MnP-type CoP | r2SCAN | ΔE<sub>f</sub>: -0.51 eV per atom; vs observed: formation enthalpy = -125.5 kJ/mol (MnP type, from red phosphorus)
4H-SiC | r2SCAN+rVV10 | energy separation to the next conduction band at the CBM: 0.17 eV | smallest separation ΔE<sub>min</sub> to the next band for near-edge hole states: 0.00 eV | m<sub>h</sub>* along the lightest direction: 1.23 m₀ | hole effective mass in the heaviest direction: 1.35 m₀ | magnitude of the exchange splitting of the valence band edge: 0.00 eV | splitting between the top two valence bands at the VBM: 0.00 eV; vs observed: hole mass = 1 m_e (4H, 300 K)
AgCu5Pt6O12 (P2/m) | r2SCAN | incompressibility: 175 GPa
triclinic Cd<sub>8</sub>GaP<sub>15</sub> (P1) | r2SCANh | total magnetic moment per atom: 0.00 μ_B/atom
BiTe (Fm-3m) | r2SCAN+rVV10 | total magnetic moment per atom: 0.00 μ_B/atom
CuNiVO4 (Cmcm) | r2SCAN+U | incompressibility: 147 GPa
α-InCl (P213) | r2SCAN+rVV10 | ΔE<sub>f</sub>: -1.01 eV per atom; vs observed: formation enthalpy = -186.3 kJ/mol (298 K)
monoclinic TiTaVCo<sub>3</sub>Sn<sub>2</sub>Bi (Cm) | HSE06 | theoretical VBM–CBM gap: 1.37 eV
thortveitite-type Ca<sub>2</sub>As<sub>2</sub>O<sub>7</sub> (C2/m) | r2SCAN | ρ<sub>calc</sub>: 3.59 g/cm3 | crystal binding energy relative to isolated atoms: 4.98 eV per atom
monoclinic ThZrO<sub>4</sub>(12-1) slab (C2/c) | r2SCAN | surface energy: 1.05 J m⁻²
cubic MgPt (P2<sub>1</sub>3) | r2SCAN | average volume per atom: 16.0 Å³/atom
NiPtSi2 (Pmc21) | r2SCAN | ρ<sub>calc</sub>: 9.56 g/cm3 | energy above the convex hull of competing phases: 8 meV atom⁻¹ | crystal binding energy relative to isolated atoms: 5.50 eV per atom | N(E<sub>F</sub>): 0.22 per eV per atom
orthorhombic PdPtInPb (Cmcm) | r2SCAN | total magnetic moment per atom: 0.00 μ_B/atom
Ba4Sb3 (I-43d) | r2SCAN+rVV10 | incompressibility: 31 GPa
NiZnAs (F-43m), (110) surface, no spin | r2SCAN | E<sub>vac</sub> − E<sub>F</sub>: 4.76 eV
hexagonal K<sub>2</sub>Sc<sub>6</sub>Te<sub>9</sub> (P6<sub>3</sub>/mcm) | r2SCAN+rVV10 | incompressibility: 34 GPa
trigonal Sc<sub>3</sub>HfHgB<sub>7</sub>(0001) slab (P-3m1) | r2SCAN | surface energy: 0.75 J m⁻²
Na3Mo4O12 (R-3) | r2SCAN+U (remark: the magnetic order is undecided) | total magnetic moment per atom: 0.16 μ_B/atom
M'-GdTaO<sub>4</sub> | r2SCAN | incompressibility: 159 GPa
monoclinic BeAl<sub>3</sub>SiAs<sub>5</sub> (P2), gallium at the silicon position | a hydrogen-like model (on r2SCAN's band mass) (remark: a hydrogen-like estimate) | Ga acceptor binding energy measured from the VBM: 0.07 eV | depth of the defect's deepest level from the nearer band edge: 0.07 eV
monoclinic GeSeS (P2<sub>1</sub>/c), missing sulfur atom | the study of a defect in HSE06 (with r2SCAN+rVV10's lattice and size correction) | donor level below the CBM (HSE06): 2.48 eV | HSE06 energy separation between the deepest sulfur vacancy level and the nearer band edge: 0.64 eV
monoclinic Al<sub>2</sub>CS (Pm) | r2SCAN | ΔE<sub>f</sub>: -0.69 eV per atom
rhombohedral CsZr<sub>3</sub>N<sub>4</sub> (R-3m) | r2SCAN+rVV10 | ΔE<sub>f</sub>: -1.62 eV per atom
monoclinic KCu<sub>3</sub>WS<sub>4</sub> (P2<sub>1</sub>) | r2SCAN | total magnetic moment per atom: 0.00 μ_B/atom